Simulation summary

calcium zinc aluminum germanide (Ca$_2$Zn$_4$AlGe$_3$) (P-4m2), neutral interstitial Al, 40-atom supercell, referenced to the pure elements
functional: r2SCAN
remark: doubtful: a label or description may not fit the structure that was computed
defect formation energy: 2.97 eV

Sc$_5$As$_4$Se (Immm)
functional: PBEsol
incompressibility: 92 GPa